{"formula": "InBiPCl", "sg": "R3m", "case": "sheet, 1 layer", "xc": "PBE+D3(BJ)", "average nearest-neighbor distance ⟨d_NN⟩ [angstrom]": 2.761, "distance between the outermost atomic planes [angstrom]": 4.847, "lattice constant a [angstrom]": 3.991}
{"formula": "LuLa", "sg": "P-6m2", "case": "(11-20) surface, 7.1 Å film", "xc": "GGA-PBEsol", "remark": "doubtful", "DOS near E_F (about ±0.2 eV) [states/eV per atom]": 1.467}
{"formula": "RuNiGeSi", "sg": "P2₁", "xc": "GGA-PBE", "remark": "doubtful: it includes the strain energy of another functional's geometry", "formation enthalpy [eV per atom]": -0.41}
{"formula": "VCoNiSi₃", "sg": "R3m", "xc": "PW91", "calculated bandgap [eV]": 0.42}